TMSDMA on the clean Mo(110) surface, adsorbed without dissociation, 0.89/nm²; rev-vdW-DF2 (remark: at best metastable, as a reacted form is lower in r2SCAN+rVV10); shortest bond from adsorbate N to surface Mo: 2.44 Å